Simulation summary

Formula, System, Theory, Average length of the bonds undergoing the stretching vibration [angstrom], Longitudinal interatomic force constant (Cartesian IFC) of the bond [eV/Å²], Fraction of the band's vibrational character from the assigned motion [%]
α-cristobalite SiO2(101) with 4.9 single silanols per nm², "band of the C-C stretch of CH bonded to two C and Ru (mixed with the bend of CH bonded to two C and Ru; the higher in wavenumber of 2 such; 2 modes per cell) at the reacting site before the step O-Ru(C5H5)(CO)2* + H2O → O-Ru(OH)(CO)2* + CpH (earlier: RuCpEt(CO)2 binds at O-H and loses Et as C2H6), 1.6 nm² cell", r²SCAN+rVV10, 1.427, 27.8, 72